According to r²SCAN-L, a substitutional Ta impurity at the Zr site (15-fold site) in MgZr3N [Cmcm, #63] (1 of 18 replaced) has a N(E) within ~0.4 eV of E_F of 0.646 states/eV per atom.
According to r²SCAN+SOC, a neutral Nb interstitial in TaNbC2 [P-6m2] (32-atom cell) has a N(E) within ~0.4 eV of E_F of 0.377 states/eV per atom.
According to LDA, a substitutional Sn impurity at the Si site in BaCuAlSi2 [I-4m2, #119] (1 of 10 replaced) has a N(E) within ~0.4 eV of E_F of 0.285 states/eV per atom.
At the PBEsol level, Ag substituting for Pd (site 1 of 3) in La2Pd4Ge3Si [P-4m2] (1 in 16) shows a N(E) within ~0.4 eV of E_F of 0.512 states/eV per atom.